- chromium–tungsten neutral-atom pair in isolation, μ < 0 if W is δ−, lowest-energy electronic solution found: scalar-relativistic r²SCAN dipole moment at R = 1.3 Å -1.68 D, dipole moment at R = 1.4 Å -1.77 D, dipole moment at R = 1.5 Å -1.87 D, dipole moment at R = 1.6 Å -1.78 D, dipole moment at R = 1.8 Å -1.22 D, dipole moment at R = 2 Å -1.12 D
- polar orthorhombic (Pca21) HfO2 with Al on 12.5% of the cation sites and compensating vacancies on 3.12% of the O sites, with the dopants filling adjacent cation planes in turn, normal to the polar phase's b axis, stress-free, Hf28Al4O62 cell, single domain, axis 1 the long one and 3 along the polarization as counted from fluorite: hybrid DFT (HSE06) (remark: not checked against measurements) d33 piezoelectric coefficient -3.2 pm/V, d31 piezoelectric coefficient -4.3 pm/V, d32 piezoelectric coefficient -0.7 pm/V, d15 piezoelectric coefficient -11.5 pm/V, d24 piezoelectric coefficient 4.4 pm/V, effective piezoelectric coefficient d33,f of a clamped film along c -4.49 pm/V
- clean (100) surface of TiN, reaction Ta(NMe2)5 → Ta(NMe2)4* + NMe2* (Ta(NMe2)5 = pentakis(dimethylamido)tantalum), surface cell area 1.16 nm², p = 10 Pa: transition-state theory on optB88-vdW//r²SCAN+rVV10 (remark: r2SCAN+rVV10 missed its lab check on sticking probabilities; crowded by its periodic images; the product can fall back, so it assumes a further step that takes 1 s) lg(r_net / s⁻¹) per site, competing pathways excluded, T = 150 °C -0.3, lg(r_net / s⁻¹) per site, competing pathways excluded, T = 250 °C -3.3, lg(r_net / s⁻¹) per site, competing pathways excluded, T = 350 °C -5.7, lg(r_net / s⁻¹) per site, competing pathways excluded, T = 450 °C -7.4
- Pt(111) with 8.4 F/nm² on the terrace, etch step *PtF3 + *F → PtF4(g) (the Pt is an adatom, and takes F from the terrace), 1.07 nm² surface cell: RPBE//r²SCAN+rVV10 (remark: not checked against measurements; its electronic state is in doubt; the open-shell product is less sure) ΔE_rxn (to separated products) 0.05 eV
- freestanding (011)-oriented antipolar Pbca Hf0.5Zr0.5O2 thin film with a thickness of 8 cation layers, indexed with a = 10.0 Å, b = 5.2 Å, c = 5.1 Å, alternating Hf/Zr layers, no adsorbates: one-shot HSE06 on r²SCAN+rVV10 orbitals and geometries (remark: not checked against measurements; the k-mesh can miss a band edge) depth of the valence band maximum below the higher of the two surface vacuum levels 7.40 eV, ionization energy of the surface with the lower vacuum level 7.34 eV, higher-vacuum-level-side electron affinity 1.93 eV, electron affinity χ at the face with the lower vacuum level 1.88 eV, computed bandgap energy (counting any surface states) 5.5 eV
- amorphous SiO2 with a surface OH concentration of 4.1 × 10¹⁴ cm⁻², etch step (*O)2SiF(OH) + H2O(g) → (*O)SiF(OH)2 + *OH (H2O breaking the Si-O back bond), initial Si site coordination: 1 F at 1.59 Å + 3 O at 1.59/1.61/1.63 Å, A_cell = 1.45 nm²: r²SCAN+rVV10 (remark: not checked against measurements; one patch of a glass that a learned potential made; one site of one small amorphous model; the reference surface relaxed to a lower form; the surface is metastable, as it has a lower form) adsorption energy E_ads prior to reaction, with negative values for exothermic adsorption -0.82 eV, product energy with respect to the separated reactants -0.16 eV, reaction energy relative to the separated reactants, at the most favorable site found -0.52 eV
- surface reaction SiHN(C(CH3)(NCH3))(CH3)(ads) → SiN(C(CH3)(NCH3))(CH3)(ads) + H(ads) on Ir(111): RPBE//rev-vdW-DF2 activation energy (Ea) relative to the adsorbed reactant state 1.11 eV
- In2LiRh (space group Fm-3m), single-crystalline, specularity parameter p = 0, average over crystal orientations: RPBE + a Boltzmann size-effect model (remark: not checked against measurements; its bulk resistivity comes from a calculation that missed its lab check) resistivity at 295 K for a film thickness of 5 nm 19.6 uOhm cm, resistivity at 295 K for a film thickness of 10 nm 15.1 uOhm cm, resistivity at 295 K for a film thickness of 20 nm 12.7 uOhm cm, resistivity at 295 K for a film thickness of 50 nm 11.3 uOhm cm
- cyclo[CCCH2CCHCHCHCH]* → cyclo[CCCH2CCCHCHCH]* + H* on Al/Ir-terminated IrAl(110): harmonic transition-state theory on rev-vdW-DF2 (remark: this method missed its lab check on barriers) log10(kf/s⁻¹) at 200 °C 5.6, log10(kf/s⁻¹) at 300 °C 7.0, log10(kf/s⁻¹) at 400 °C 8.0, 300 °C reverse rate constant per site at unit coverages, log10(k/s⁻¹) 0.6
- non-crystalline In–Ga–Zn oxide with [In]:[Ga]:[Zn] = 2:2:1, Ga atom (bonded to 5 O at 1.87 to 2.09 Å), quenched structure 3, no defects: r²SCAN with semicore states (remark: such values missed their lab check; a learned potential made the glass) gallium-71 quadrupolar coupling C_Q -21.5 MHz
- Al-site Mo in the Σ5 (310)/[001] symmetric tilt GB of RuAl with the CsCl structure, number of solute atoms per unit GB area = 1.18 nm⁻²: DFT-PBEsol (remark: not checked against measurements; the solute's site lies off the boundary plane) segregation energy at the most favourable site relative to the corresponding bulk RuAl site, negative if bound 0.36 eV
- single interstitial Ga atom in a-SiBCN:H with 8% H, in the +1 charge state, mean over the most stable site of each cell: DFT (r2SCAN) (remark: the glass is a bond-switching model; the guest binds to a flaw of the glass in some cells) Bader charge of Ga 0.99 e, total spin moment M_tot 0 μB
- missing oxygen atom in amorphous Ga-Zn oxide with an Ga-to-Zn atomic ratio of 1:5, mean for oxygen sites bound to 5 Zn: DFT (r2SCAN) (remark: a learned potential made the glass; not checked against measurements) energy relative to the average O site, charge +2 -0.49 eV
- Si substituting for Co at the coincidence interface of Si-terminated CoSi2(111) with β-Si3N4(0001), interface supercell with 4:1 surface cells, twist 0°, Si3N4 strain components -1.2% and -1.2%, 1 antisite atom per 0.49 nm²: DFT-PBEsol (remark: not checked against measurements; an idealized interface, with no sites tried inside the Si3N4) solute segregation energy to the energetically preferred site from a substitutional site in bulk CoSi2 (negative if bound) -0.88 eV
- pristine tungsten (110) substrate, surface W atom (bonded to 10 W, and to O of the adsorbate; 0.2 Å above the adsorbate-free surface's top heavy atom; one of 3 alike) beside intact adsorbed Hf(OMe)4, adsorbed at a surface density of 0.88 × 10¹⁴ per cm²: PBEsol ΔSCF on r²SCAN+rVV10 geometries (remark: its lab check passed, but had no case like this) W 4f7/2 BE (vs. EF, one-point calibration to experiment) 31.52 eV, ΔEB(W 4f7/2) relative to the substrate line 0.13 eV
- half-Heusler LiInSn (space group F-43m), r2SCAN structure: LAK + Boltzmann transport with a constant mean free path (remark: not checked against measurements; its Fermi surface is small, so slight doping could change this greatly) transverse orbital magnetoresistance Δρ/ρ at Bλ = 100 T nm (averaged over three axes) 16 %, transverse orbital magnetoresistance Δρ/ρ at Bλ = 1000 T nm (averaged over three axes) 570 %, three-axis-averaged longitudinal orbital magnetoresistance at Bλ = 100 T·nm 13 %, three-axis-averaged longitudinal orbital magnetoresistance at Bλ = 1000 T·nm 170 %